Computed values

Compound; Symmetry; Case; Functional; Remark; Result
hcp Ru(0001) / D513 Pd2Al3(11-20) junction; -; listed from the bottom up, matched at 12:2 surface cells, strained by up to 2.4%, close-packed rows parallel; DFT-r2SCAN; an idealized interface; "interlayer spacing (between the lower Ru and the upper Pd2Al3) 2.24 Å; shortest Ru-Al distance (between the lower Ru and the upper Pd2Al3) 2.54 Å; shortest Ru-Pd distance (between the lower Ru and the upper Pd2Al3) 2.71 Å"
alpha-Al2O3; R-3c; Y on Al's site, neutral, averaged over directions; r2SCAN + T-matrix and Boltzmann transport; this method missed its lab check; "threshold defect concentration (lowering the lattice thermal conductivity at 300 K by 10%) 1.9e+19 cm⁻³; threshold defect concentration (lowering the lattice thermal conductivity at 300 K by 50%) 3.6e+20 cm⁻³"
amorphous HfO2 with 6.7 OH per nm²; -; etch step *Hf + *OH + HI(g) → *Hf-I + H2O(g) (HI turning OH into H2O), 1.19 nm² cell; HSE06-D3(BJ)//r2SCAN+rVV10; "not checked against measurements; one patch of a glass that a learned potential made"; "reaction energy (from the separated reactants to the separated products) -0.80 eV; reaction energy (from the separated reactants to the separated products, at the best site found) -0.87 eV; reaction energy (from the separated reactants to the adsorbed products, before desorption) -1.56 eV; desorption energy of the gaseous product 0.76 eV"
amorphous multicomponent oxide with In, Ga and Zn cations in a mole ratio of 2:2:1; -; "In atom (bonded to 6 O; 3.24 Å from the defect) at interstitial H (charge +1; as a hydroxyl; nearest metals Ga at 2.5 Å, Ga at 2.5 Å, In at 2.6 Å, Ga at 2.7 Å and In at 3.1 Å)"; HSE06 on r2SCAN geometries; "such values missed their lab check, which had only other elements; a learned potential made the glass"; quadrupole coupling C_Q of ¹¹⁵In -247 MHz
bulk InAs (F-43m) in which 3.12% of the arsenic sites are occupied by tellurium (impurity density 5.6×10²⁰ cm⁻³); -; periodic array of neutral dopants, at the undoped r2SCAN+rVV10 lattice, no spin-orbit coupling; LAK on r2SCAN geometries; "not checked against measurements; the sampled k-points may miss some valleys"; Fermi level above the conduction band edge 1.163 eV
clean Ir(111); -; "C atom (in C2H5; bonded to 3 H and C; one of 2 alike) of the adsorbed product of the step ZnEt* → Zn* + Et* (earlier: ZnEt2 dissociates at its bond to Et), coverage 0.98 per nm²"; RPBE ΔSCF on r2SCAN+rVV10 geometries; "not checked against measurements; the product may have lower forms"; core-level C 1s binding-energy shift (relative to C bonded to 3 H and C in gaseous ZnEt2, after adding the adsorbate-free surface's work function) -1.27 eV
clean W(110); -; "reaction [C7H18NSi]* + Hf(NMe2)4 → NMe2* + [C7H18NSi]Hf(NMe2)3* (Hf(NMe2)4 = tetrakis(dimethylamido)hafnium) at a full inhibitor layer of (diethylamino)trimethylsilane (bound by SiMe3(NEt2) → SiC7H18N* + ½ H2; 2.0 per nm²), 1.48 nm² cell, gas at 10 Pa"; transition-state theory on r2SCAN+rVV10; "not checked against measurements; an unconfirmed saddle; with estimated vibrations"; "log10 of the prefactor of the reaction from the adsorbed state in s⁻¹ (250 °C) 8.5; log10 of the rate constant of the reaction from the adsorbed state in s⁻¹ (250 °C) -13.4"
the gas-phase dissociative ionization e⁻ + S(O)H → SO⁺ + H + 2 e⁻; -; -; CCSD(T)//ωB97X-D3(BJ); not checked against measurements; thermochemical threshold energy at 0 K 12.71 eV
H interstitial near the m-HfO2(001)/a-SiO2 interface; -; 1.5 Å into the amorphous SiO2 from interface 1, bonded to 1 O at charge +1, bonded to 1 Si at charge -1; DFT-r2SCAN; "one site in one model; shallow levels aren't counted"; "stable charge with the Fermi level at the VBM of monoclinic HfO2 1 e; stable charge with the Fermi level at the CBM of monoclinic HfO2 -1 e"
rock-salt TaC; -; substitutional oxygen on the carbon site (O_C); DFT-PBEsol; not checked against measurements; "relaxation volume 1.3 Å³; slope of the formation energy with tensile biaxial strain in the (001) plane -46 meV/%; slope of the formation energy with tensile strain under uniaxial stress along [100] -20 meV/%"
chlorine substituting for oxygen in amorphous Ga2O3; -; charge -1, as a chloride ion, with two electrons trapped near it, with Cl bonded to Ga at 2.27 Å, Ga at 2.44 Å; DFT-r2SCAN; "a learned potential made the glass; the ion has left its site, so it's more like an interstitial near a neutral vacancy"; "highest harmonic wavenumber of the defect's atoms, with the host held 304 cm-1; Bader charge of that Cl -0.65 e"
pristine (100) surface of TiN; -; "reaction HfCl4 → HfCl3* + Cl* at a full inhibitor layer of ethanol (bound by EtOH → C2H5O* + ½ H2; 6.7 per nm²), less one molecule per cell,, 1.78 nm² cell"; optB88-vdW//r2SCAN+rVV10; not checked against measurements; reaction energy (from the separated reactants to the adsorbed products) -2.54 eV
wz-GaN with a cation-site Dy concentration of 8.33%; -; stress-free, one quasi-random Ga44Dy4N48 cell, single domain; r2SCAN+rVV10; not checked against measurements; "piezoelectric constant e33 1.07 C/m²; piezoelectric constant e31 -0.50 C/m²; piezoelectric constant e15 -0.31 C/m²; piezoelectric constant e31,f of a clamped film -0.85 C/m²"
4H-SiC; P63mc; B on Si's site next to O on C's site, 4H polytype, charge 0, spin 1/2, on the hexagonal site of C and the quasi-cubic site of Si, about Cs symmetry, nucleus: C with 4 Si at 1.88 to 1.90 Å, 4.4 Å from the atom with the most spin, mean of 2 alike; DD-PBE0 on HSE06 geometries; -; "isotropic ¹³C hyperfine coupling a 24.1 MHz; axial ¹³C hyperfine coupling b (A∥ = a + 2b) 0.82 MHz; net spin on the atom (in its Voronoi cell) 0.011 electrons"
adsorbed CHCHCHC on Ni(111); -; -; rev-vdW-DF2; -; "shortest bond from adsorbate C to surface Ni 1.79 Å; longest C-C bond length within the adsorbate 1.45 Å; longest C-H bond length within the adsorbate 1.13 Å"
InGaZnO4 (amorphous, low density, 4.75 g/cm³); -; 96 O atoms, defect-free, quenched sample 1; DFT-r2SCAN; "not checked against measurements; a learned potential made the glass"; "mean initial-state O 1s binding-energy shift (of the 7 bonded to 2 Ga and 1 Zn, relative to the mean of all) 0.06 eV; mean initial-state O 1s binding-energy shift (of the 7 bonded to 1 Ga and 2 Zn, relative to the mean of all) -0.22 eV; mean initial-state O 1s binding-energy shift (of the 9 bonded to 2 In and 1 Ga, relative to the mean of all) 0.04 eV; mean initial-state O 1s binding-energy shift (of the 6 bonded to 2 In, 1 Ga and 1 Zn, relative to the mean of all) 0.14 eV; mean initial-state O 1s binding-energy shift (of the 7 bonded to 2 In and 1 Zn, relative to the mean of all) -0.42 eV; mean initial-state O 1s binding-energy shift (of the 5 bonded to 3 In, relative to the mean of all) -0.17 eV"
amorphous In-Ga-Zn oxide (In:Ga:Zn = 5:1:6); -; "O atom (bonded to 1 In and 3 Zn; 2.81 Å from the defect) at interstitial H (charge -1; as H on metal; nearest metals Zn at 1.9 Å, In at 2.0 Å, In at 2.2 Å, Zn at 3.2 Å and Ga at 3.3 Å)"; HSE06 on r2SCAN geometries; "such values missed their lab check; a learned potential made the glass; usually not the lowest form at this charge; the sign means little, as η is near 1"; quadrupole coupling C_Q of ¹⁷O -2.14 MHz
In2O3 in the amorphous phase; -; "In atom (bonded to 5 O; to 6 O without the defect; 3.49 Å from the defect) at interstitial H (charge -1; as a hydroxyl; nearest metals In at 2.4 Å, In at 2.5 Å, In at 2.6 Å, In at 2.8 Å and In at 3.1 Å)"; LAK on r2SCAN geometries; "such values missed their lab check, which had only other elements; a learned potential made the glass; the structure isn't a minimum in HSE06; metals trap two of the electrons, and in HSE06 such forms are almost never as stable as charge +1; includes a lasting rearrangement of the glass"; quadrupole coupling C_Q of ¹¹⁵In -150 MHz
Si(100)-(2×1), with one OH and one H on each dimer, and every OH on the same side of the row; -; "surface Si atom (bonded to H and 2 Si, and to C of the adsorbate; 1.4 Å below the adsorbate-free surface's top heavy atom) beside reacted acetic acid (inserted into a surface Si-Si bond), coverage 0.85 per nm²"; r2SCAN on r2SCAN+rVV10 geometries; other products may be lower; "Bader charge of Si (ground state) 1.23 e; Bader charge of Si (with the core hole, counting its charge) -0.03 e"
antiparallel bilayer of MoSe2 in AbA CbC stacking; -; sites lettered from the bottom, anions in capitals; r2SCAN+rVV10; -; "interlayer spacing between the facing atomic planes 3.350 Å; interlayer shear mode of rigid layers 12.0 cm-1; interlayer breathing mode of rigid layers 26.2 cm-1"
isolated Rh atom on substrate-free 1H-MoSe2 single layer with a through-thickness Se divacancy, one Se atom missing from each face at the same lateral site; -; -; rev-vdW-DF2 on r2SCAN+rVV10 geometries; the same calculation in r2SCAN+rVV10 missed its lab check; "binding energy (at its deepest site, against the free atom, positive if bound) 4.90 eV; energy relative to an adatom on the pristine sheet (at its deepest site) -1.89 eV"
non-crystalline Ga-Zn oxide of metal composition Ga:Zn = 1:2; -; O atom (of those within 4 Å) whose 1s level changes most at interstitial H (charge -1); HSE06 ΔSCF on r2SCAN geometries; "not checked against measurements; a learned potential made the glass; without the cell's charged background, about 0.2 eV higher per unit of positive charge; some sites include a lasting rearrangement of the glass; most sites probably have a lower form"; "core-level O 1s binding-energy shift (relative to its element's mean in the defect-free film, mean over 8 sites) -0.14 eV; core-level O 1s binding-energy shift (relative to its element's mean in the defect-free film, lowest of 8 sites) -0.74 eV; core-level O 1s binding-energy shift (relative to its element's mean in the defect-free film, highest of 8 sites) 0.12 eV"
cleavage of the Ge–O bond by aqueous F⁻ in the Ge(OH)3-OGe(OH)3 cluster model of GeO2; -; 3 further explicit waters, etchant at 1 mol/L, associative path; ωB97M-V/SMD//B3LYP-D4; this method missed its lab check; "Gibbs energy barrier at 25 °C (largest rise from the reactants or any minimum reached first) 59.9 kJ/mol; log10 of the Eyring rate per bond in s⁻¹ (25 °C, 1 mol/L of etchant) 2.3; log10 of the second-order Eyring rate constant per bond in L mol⁻¹ s⁻¹ (25 °C, dilute limit) 4.0"
L12 Al3Sc; Pm-3m; -; r2SCAN+SOC; not checked against measurements; product ρλ of resistivity and mean free path (constant mean free path) 13.2 ×10⁻¹⁶ Ω m²